compound; case; method; remark; result
polar orthorhombic (Pca21) HfO2 with Y on 6.25% of the cation sites and compensating vacancies on 1.56% of the O sites; (001) film at -2% biaxial strain, one quasi-random Hf30Y2O63 cell, lowest unconstrained path found for polarization reversal in 32 formula units; LDA; "not checked against measurements; the path passes a structure below both polar states"; ferroelectric switching energy barrier 31.4 meV per formula unit
HfO₂ (polar orthorhombic Pca2₁) doped with In on 6.25% of the cation sublattice and charge-balanced by vacancies on 1.56% of O sites; (111) film at -2% biaxial strain, one quasi-random Hf30In2O63 cell, uniform polarization reversal with oxygen crossing the cation planes, through Pbcm; PBEsol; not checked against measurements; "ferroelectric switching energy barrier 158.5 meV per formula unit; E_reversed − E_initial (dopants fixed in place) 9.2 meV per formula unit; spontaneous polarization Ps (half the switched charge along c) 66.8 μC/cm2"
B4 ZnO with 2.08% S occupancy of the anion site; stress-free, Zn48O47S cell, lowest unconstrained path found for polarization reversal in 48 formula units; r2SCAN; not checked against measurements; ferroelectric switching energy barrier 58.1 meV per formula unit
polar Pca2₁ phase of HfO₂ with 3.12 cat.% Ca and 3.12 cat.% W; stress-free, one quasi-random Hf30CaWO64 cell, uniform polarization reversal with oxygen crossing the cation planes, through Pbcm; LDA; not checked against measurements; "ferroelectric switching energy barrier 158.7 meV per formula unit; E_reversed − E_initial (dopants fixed in place) 0.3 meV per formula unit; spontaneous polarization Ps (half the switched charge along c) 67.7 μC/cm2"
HfO₂ (polar orthorhombic Pca2₁) doped with Sr on 6.25% of the cation sublattice and charge-balanced by vacancies on 3.12% of O sites; (001) film at -2% biaxial strain, one quasi-random Hf30Sr2O62 cell, uniform polarization reversal with the polar and spacer layers swapping roles; r2SCAN; not checked against measurements; "ferroelectric switching energy barrier 84.0 meV per formula unit; E_reversed − E_initial (dopants fixed in place) 67.4 meV per formula unit; spontaneous polarization Ps (half the switched charge along c) 50.2 μC/cm2"
wurtzite AlN alloyed with Ca and Hf at 16.7% and 16.7% of the cation sites, respectively; (0001) film at -1% biaxial strain, one quasi-random Al32Ca8Hf8N48 cell, uniform polarization reversal through the layered hexagonal structure; r2SCAN; not checked against measurements; "ferroelectric switching energy barrier 383.8 meV per formula unit; E_reversed − E_initial (dopants fixed in place) -14.0 meV per formula unit; spontaneous polarization Ps (half the switched charge along c) 117.9 μC/cm2"
polar orthorhombic (Pca21) Hf0.5Zr0.5O2 with Al on 6.25% of the cation sites and H on 3.12% of the anion sites; stress-free, one quasi-random Hf15Zr15Al2O62H2 cell, uniform polarization reversal with the polar and spacer layers swapping roles; HSE06 on r²SCAN+rVV10 geometries; "not checked against measurements; the saddle didn't fully converge; the band's highest image may be no saddle"; ferroelectric switching energy barrier 53.3 meV per formula unit
Hf₀.₅Zr₀.₅O₂ (polar orthorhombic Pca2₁) doped with Be on 3.12% of the cation sublattice and charge-balanced by vacancies on 1.56% of O sites; (001) film at 0% biaxial strain, one quasi-random Zr16Hf15BeO63 cell, uniform polarization reversal with oxygen crossing the cation planes, through Pbcm; LDA; not checked against measurements; "ferroelectric switching energy barrier 144.0 meV per formula unit; E_reversed − E_initial (dopants fixed in place) 0.7 meV per formula unit; spontaneous polarization Ps (half the switched charge along c) 71.0 μC/cm2"
wz-ZnS with a cation-site Mg concentration of 8.33%; stress-free, one quasi-random Zn44Mg4S48 cell, uniform polarization reversal through the layered hexagonal structure; HSE06 on r²SCAN+rVV10 geometries; not checked against measurements; ferroelectric switching energy barrier 311.9 meV per formula unit
Hf₀.₇₅Zr₀.₂₅O₂ (polar orthorhombic Pca2₁) doped with Ga on 6.25% of the cation sublattice and charge-balanced by vacancies on 1.56% of O sites; stress-free, one quasi-random Hf23Zr7Ga2O63 cell, uniform polarization reversal through the tetragonal structure; r²SCAN+rVV10; "not checked against measurements; the tetragonal structure is distorted"; "ferroelectric switching energy barrier 51.6 meV per formula unit; E_reversed − E_initial (dopants fixed in place) 34.7 meV per formula unit; spontaneous polarization Ps (half the switched charge along c) 45.6 μC/cm2"
polar orthorhombic (Pca21) Hf0.5Zr0.5O2 with Y on 3.12% of the cation sites and F on 1.56% of the anion sites; stress-free, one quasi-random Zr16Hf15YO63F cell, lowest unconstrained path found for polarization reversal in 32 formula units; PBEsol; not checked against measurements; ferroelectric switching energy barrier 54.2 meV per formula unit
HfO₂ (polar orthorhombic Pca2₁) doped with Nd on 6.25% of the cation sublattice and charge-balanced by vacancies on 1.56% of O sites; (111) film at 0% biaxial strain, one quasi-random Hf30Nd2O63 cell, uniform polarization reversal with oxygen crossing the cation planes, through Pbcm; PBEsol; not checked against measurements; "ferroelectric switching energy barrier 154.7 meV per formula unit; E_reversed − E_initial (dopants fixed in place) 4.4 meV per formula unit; spontaneous polarization Ps (half the switched charge along c) 66.7 μC/cm2"
titanium-doped HfO₂ in the polar Pca2_1 phase, Ti on 12.5% of cation sites; (111) film at 0% biaxial strain, one quasi-random Hf28Ti4O64 cell, lowest unconstrained path found for polarization reversal in 32 formula units; LDA; "not checked against measurements; the saddle is unconfirmed"; ferroelectric switching energy barrier 49.7 meV per formula unit
wurtzite GaN alloyed with Ca and Sn at 4.17% and 4.17% of the cation sites, respectively; stress-free, one quasi-random Ga44Ca2Sn2N48 cell, lowest unconstrained path found for polarization reversal in 48 formula units; LDA; not checked against measurements; ferroelectric switching energy barrier 109.3 meV per formula unit
ZrO₂ (polar orthorhombic Pca2₁) doped with Lu on 6.25% of the cation sublattice and charge-balanced by vacancies on 1.56% of O sites; (111) film at +2% biaxial strain, one quasi-random Zr30Lu2O63 cell, uniform polarization reversal with the polar and spacer layers swapping roles; PBEsol; not checked against measurements; "ferroelectric switching energy barrier 17.0 meV per formula unit; E_reversed − E_initial (dopants fixed in place) 7.4 meV per formula unit; spontaneous polarization Ps (half the switched charge along c) 42.4 μC/cm2"
polar Pca2₁ phase of HfO₂ with 3.12 cat.% Mg and 6.25 cat.% Nb; stress-free, one quasi-random Hf29Nb2MgO64 cell, lowest unconstrained path found for polarization reversal in 32 formula units; r2SCAN; not checked against measurements; ferroelectric switching energy barrier 59.3 meV per formula unit
polar orthorhombic (Pca21) Hf0.5Zr0.5O2 with Sr on 3.12% of the cation sites and compensating vacancies on 1.56% of the O sites; (111) film at +1% biaxial strain, one quasi-random Zr16Hf15SrO63 cell, uniform polarization reversal through the tetragonal structure; LDA; not checked against measurements; "ferroelectric switching energy barrier 42.0 meV per formula unit; E_reversed − E_initial (dopants fixed in place) 21.8 meV per formula unit; spontaneous polarization Ps (half the switched charge along c) 48.9 μC/cm2"
polar Pca2₁ phase of ZrO₂ with 3.12 cat.% Si and 3.12 cat.% Ce; stress-free, one quasi-random Zr30SiCeO64 cell, lowest unconstrained path found for polarization reversal in 32 formula units; LDA; "not checked against measurements; the path passes a structure below both polar states; its saddle is one of uniform reversal"; ferroelectric switching energy barrier 7.1 meV per formula unit
wz-GaN with a cation-site Fe concentration of 8.33%; stress-free, one quasi-random Ga44Fe4N48 cell, lowest unconstrained path found for polarization reversal in 48 formula units; LDA; not checked against measurements; ferroelectric switching energy barrier 120.0 meV per formula unit
Hf₀.₅Zr₀.₅O₂ (polar orthorhombic Pca2₁) doped with Ca on 6.25% of the cation sublattice and charge-balanced by vacancies on 3.12% of O sites; (111) film at -2% biaxial strain, one quasi-random Hf15Zr15Ca2O62 cell, uniform polarization reversal with the polar and spacer layers swapping roles; PBEsol; not checked against measurements; "ferroelectric switching energy barrier 59.4 meV per formula unit; E_reversed − E_initial (dopants fixed in place) 53.1 meV per formula unit; spontaneous polarization Ps (half the switched charge along c) 49.2 μC/cm2"
polar orthorhombic (Pca21) Hf0.5Zr0.5O2 with Y on 12.5% of the cation sites and F on 6.25% of the anion sites; stress-free, one quasi-random Hf14Zr14Y4O60F4 cell, uniform polarization reversal with the polar and spacer layers swapping roles; LDA; not checked against measurements; "ferroelectric switching energy barrier 73.8 meV per formula unit; E_reversed − E_initial (dopants fixed in place) 63.6 meV per formula unit; spontaneous polarization Ps (half the switched charge along c) 50.1 μC/cm2"
wurtzite AlN alloyed with Zn and Ti at 8.33% and 8.33% of the cation sites, respectively; (0001) film at -2% biaxial strain, one quasi-random Al40Zn4Ti4N48 cell, uniform polarization reversal through the layered hexagonal structure; LDA; not checked against measurements; "ferroelectric switching energy barrier 483.5 meV per formula unit; E_reversed − E_initial (dopants fixed in place) 3.8 meV per formula unit; spontaneous polarization Ps (half the switched charge along c) 142.4 μC/cm2"
wurtzite GaN alloyed with Ca and Si at 16.7% and 16.7% of the cation sites, respectively; (0001) film at +2% biaxial strain, one quasi-random Ga32Ca8Si8N48 cell, lowest unconstrained path found for polarization reversal in 48 formula units; LDA; not checked against measurements; ferroelectric switching energy barrier 76.4 meV per formula unit
ZrO₂ (polar orthorhombic Pca2₁) doped with Zn on 3.12% of the cation sublattice and charge-balanced by vacancies on 1.56% of O sites; (111) film at 0% biaxial strain, one quasi-random Zr31ZnO63 cell, uniform polarization reversal through the tetragonal structure; r2SCAN; not checked against measurements; "ferroelectric switching energy barrier 29.2 meV per formula unit; E_reversed − E_initial (dopants fixed in place) 8.2 meV per formula unit; spontaneous polarization Ps (half the switched charge along c) 46.8 μC/cm2"
ZrO₂ (polar orthorhombic Pca2₁) doped with In on 6.25% of the cation sublattice and charge-balanced by vacancies on 1.56% of O sites; (111) film at +2% biaxial strain, one quasi-random Zr30In2O63 cell, uniform polarization reversal with oxygen crossing the cation planes, through Pbcm; r2SCAN; not checked against measurements; "ferroelectric switching energy barrier 176.6 meV per formula unit; E_reversed − E_initial (dopants fixed in place) 12.7 meV per formula unit; spontaneous polarization Ps (half the switched charge along c) 73.0 μC/cm2"
wz-AlN with a cation-site Y concentration of 33.3%; (0001) film at 0% biaxial strain, one quasi-random Al32Y16N48 cell, uniform polarization reversal through the layered hexagonal structure; PBEsol; not checked against measurements; "ferroelectric switching energy barrier 295.8 meV per formula unit; E_reversed − E_initial (dopants fixed in place) 1.2 meV per formula unit"
Pca2₁ HfO₂ with 3.12% Y on cation sites and 1.56% H on anion sites; stress-free, one quasi-random Hf31YO63H cell, uniform polarization reversal with the polar and spacer layers swapping roles; r2SCAN; "not checked against measurements; another path to the same state is lower"; ferroelectric switching energy barrier 68.3 meV per formula unit
yttrium-doped wurtzite AlN (25% of cation sites) with dopants filling consecutive basal planes in turn; stress-free, Al36Y12N48 cell, uniform polarization reversal through the layered hexagonal structure; r²SCAN+rVV10; not checked against measurements; "ferroelectric switching energy barrier 317.2 meV per formula unit; E_reversed − E_initial (dopants fixed in place) 0.1 meV per formula unit"
wurtzite AlN with Mg on 12.5% of the cation sites and Hf on 12.5% of the cation sites, with the dopants filling whole columns along c; stress-free, Al36Mg6Hf6N48 cell, uniform polarization reversal through the layered hexagonal structure; r2SCAN; not checked against measurements; "ferroelectric switching energy barrier 153.7 meV per formula unit; E_reversed − E_initial (dopants fixed in place) 4.5 meV per formula unit; spontaneous polarization Ps (half the switched charge along c) 115.6 μC/cm2"
N-doped Pca2₁ Hf₀.₅Zr₀.₅O₂ with N substituting on 3.12% of the anion sublattice and compensating O vacancies on 1.56% of O sites; (001) film at -2% biaxial strain, one quasi-random Hf16Zr16O61N2 cell, lowest unconstrained path found for polarization reversal in 32 formula units; HSE06 on r²SCAN+rVV10 geometries; "not checked against measurements; the path passes a structure below both polar states"; ferroelectric switching energy barrier 41.3 meV per formula unit
polar Pca2₁ phase of HfO₂ with 3.12 cat.% Ca and 6.25 cat.% Ta; stress-free, one quasi-random Hf29Ta2CaO64 cell, uniform polarization reversal with oxygen crossing the cation planes, through Pbcm; LDA; not checked against measurements; "ferroelectric switching energy barrier 161.1 meV per formula unit; E_reversed − E_initial (dopants fixed in place) 0.1 meV per formula unit; spontaneous polarization Ps (half the switched charge along c) 67.3 μC/cm2"
wurtzite AlN alloyed with Zn and Hf at 16.7% and 16.7% of the cation sites, respectively; (0001) film at -2% biaxial strain, one quasi-random Al32Zn8Hf8N48 cell, uniform polarization reversal through the layered hexagonal structure; r2SCAN; not checked against measurements; "ferroelectric switching energy barrier 456.2 meV per formula unit; E_reversed − E_initial (dopants fixed in place) -8.0 meV per formula unit; spontaneous polarization Ps (half the switched charge along c) 131.5 μC/cm2"